DFT results

SiF₂Cl⁻ formation by electron attachment to gas-phase SiF₂ClI with loss of a neutral iodine atom
functional: ωB97M-V//ωB97X-D3(BJ)
remark: not checked against measurements
minimum energy thermochemically required for the reaction at 0 K: 0.52 eV

WSF⁺ formation from gas-phase WSF₂ (e⁻ + WSF₂ → WSF⁺ + F + 2e⁻)
functional: CCSD(T)//ωB97X-D3(BJ)
remark: not checked against measurements
minimum energy thermochemically required for the reaction at 0 K: 14.52 eV

GeCl₂(OCH₂CF₃)⁻ formation by electron attachment to gas-phase GeCl₃(OCH₂CF₃) with loss of a neutral chlorine atom
functional: PBE0-D3(BJ)//ωB97X-D3(BJ)
remark: not checked against measurements
minimum energy thermochemically required for the reaction at 0 K: -0.07 eV

dissociative electron ionisation of an isolated NBr₃ molecule giving neutral NBr₂, Br⁺ and 2 outgoing electrons
functional: r2SCAN-D4//ωB97X-D3(BJ)
remark: not checked against measurements
minimum energy thermochemically required for the reaction at 0 K: 12.84 eV

dissociative electron ionisation of isolated Ag(N₂) (products: Ag, N₂⁺, 2 e⁻)
functional: B2GP-PLYP-D3(BJ)//ωB97X-D3(BJ)
remark: not checked against measurements
minimum energy thermochemically required for the reaction at 0 K: 15.58 eV

dissociative electron attachment to gas-phase Si(GeH₃)Cl₃ producing SiCl₃⁻ and GeH₃
functional: r2SCAN-D4//ωB97X-D3(BJ)
remark: not checked against measurements
minimum energy thermochemically required for the reaction at 0 K: 0.26 eV

gas-phase dissociative ionization e⁻ + Si(allyl)H3 → Si(allyl)H2 + H⁺ + 2 e⁻
functional: PBE0-D3(BJ)//ωB97X-D3(BJ)
remark: not checked against measurements
minimum energy thermochemically required for the reaction at 0 K: 17.32 eV

gas-phase electron-impact dissociative ionization e + CHF₂CN → CHF₂⁺ + CN + 2e, parent molecule: difluoroacetonitrile
functional: PBE0-D3(BJ)//ωB97X-D3(BJ)
minimum energy thermochemically required for the reaction at 0 K: 13.64 eV

gas-phase electron-impact dissociative ionization TaO + e⁻ → O⁺ + Ta + 2e⁻
functional: r2SCAN-D4//ωB97X-D3(BJ)
remark: not checked against measurements; includes a large, rough spin-orbit shift; an atom's spin-orbit lowering may be too small
minimum energy thermochemically required for the reaction at 0 K: 21.84 eV

TaBr₄⁻ formation by electron attachment to gas-phase TaBr₅ with loss of a neutral bromine atom
functional: ωB97M-V//ωB97X-D3(BJ)
remark: not checked against measurements
minimum energy thermochemically required for the reaction at 0 K: 0.39 eV

gas-phase dissociative ionization e⁻ + NbCl4(SMe) → NbCl3(SMe)⁺ + Cl + 2 e⁻
functional: B2GP-PLYP-D3(BJ)//ωB97X-D3(BJ)
remark: not checked against measurements
minimum energy thermochemically required for the reaction at 0 K: 10.38 eV

the gas-phase dissociative electron attachment e⁻ + HfCl(OH) → Hf(OH)⁻ + Cl
functional: CCSD(T)//ωB97X-D3(BJ)
remark: not checked against measurements; the spin-orbit correction may lower a closed shell slightly too much
minimum energy thermochemically required for the reaction at 0 K: 5.24 eV